formula  space group  system  method  remark  result
TiTa  Cmmm  -  GGA-PBEsol  -  N(E_F) 1.734 states/eV per atom; ⟨v_F⟩ 3.696 10⁵ m/s
PtBi4  P4/nbm  under +5.4% shear between [110] and [001]  r²SCAN  doubtful  N(E_F) 0.438 states/eV per atom
Ta3NbC4  Pm-3m  (001) biaxial strain, ε_∥ = +2.4%, ε_⊥ = 0  r²SCAN  -  N(E_F) 0.343 states/eV per atom
MnFeCl4  -  sheet  r²SCAN  -  N(E_F) 0.886 states/eV per atom; spin polarisation in the vicinity of the Fermi level -100 %; max. atomic spin moment m_s 4.401 μB
GeSb  Fm-3m  -  r²SCAN  -  N(E_F) 0.473 states/eV per atom; ⟨v_F⟩ 14.71 10⁵ m/s
MnWSb2  P-3m1  P = 6 GPa  GGA-PBEsol  doubtful: the k-mesh, or the interpolation on it, may be too coarse  N(E_F) 0.553 states/eV per atom; ⟨v_F⟩ 3.544 10⁵ m/s; spin polarisation in the vicinity of the Fermi level -16.82 %
TaGeSi  I4mm  uniaxially strained by +2% along [110]  GGA-PBEsol  -  N(E_F) 0.281 states/eV per atom; ⟨v_F⟩ 7.725 10⁵ m/s; E(ε) − E(0) 7.002 meV per atom; uniaxial stress (tension positive) 7.184 GPa
A15 Nb3Si  Pm-3n  -  r²SCAN  doubtful  N(E_F) 1.215 states/eV per atom
InCuSe  Cmme  -  LDA  -  N(E_F) 0.246 states/eV per atom
Si2GeC  P6_3mc  -  LDA  -  N(E_F) 0.207 states/eV per atom
CsRbFe4As4  Cmmm  (100) biaxial strain, ε_∥ = -3.6%, ε_⊥ = 0  GGA-PBEsol  -  N(E_F) 0.845 states/eV per atom; spin polarisation in the vicinity of the Fermi level -66.12 %; max. atomic spin moment m_s 0.934 μB
PdNi3Ge4  Pm  P = 5 GPa  LDA  -  N(E_F) 0.260 states/eV per atom
Nb2AlNi  Pmm2  at 8 GPa  GGA-PBE  -  N(E_F) 0.955 states/eV per atom; ⟨v_F⟩ 2.481 10⁵ m/s
Fe3Co2Ni2  Cm  +4.5% biaxial strain parallel to (010)  GGA-PBE  -  N(E_F) 1.177 states/eV per atom; spin polarisation in the vicinity of the Fermi level -72.21 %; max. atomic spin moment m_s 2.701 μB
hexagonal gallium telluride  -  -  PBEsol+D3(BJ)  -  N(E_F) 0.016 states/eV per atom
BaCu2As2  I4/mmm  -  GGA-PBE  -  N(E_F) 0.486 states/eV per atom
TiSSe  P-3m1  -  r²SCAN+SOC  -  N(E_F) 0.165 states/eV per atom
MoGeC2  P6_3mc  P = 6 GPa  WC  -  N(E_F) 0.220 states/eV per atom
HfSeTe  C2/m  uniaxially strained by -0.5% along [010]  PBE+D3(BJ)  -  N(E_F) 0.148 states/eV per atom; E(ε) − E(0) 0.183 meV per atom; uniaxial stress (tension positive) -0.378 GPa
WC-type niobium nitride  -  cell parameters taken from WN  SCAN  -  N(E_F) 0.082 states/eV per atom
SiIn  Fm-3m  -  RPBE  -  N(E_F) 0.514 states/eV per atom; ⟨v_F⟩ 11.98 10⁵ m/s
MgCoO2  R-3m  -  PW91  -  N(E_F) 0.680 states/eV per atom; ⟨v_F⟩ 1.354 10⁵ m/s; spin polarisation in the vicinity of the Fermi level -100 %; max. atomic spin moment m_s 2.540 μB
HfZrSe4  R-3m  -  r²SCAN  -  N(E_F) 0.168 states/eV per atom
θ-tantalum nitride  -  +1.2% biaxial strain parallel to (0001)  GGA-PBE  -  N(E_F) 0.035 states/eV per atom; E(ε) − E(0) 7.667 meV per atom; mean biaxial stress (tension positive) 9.049 GPa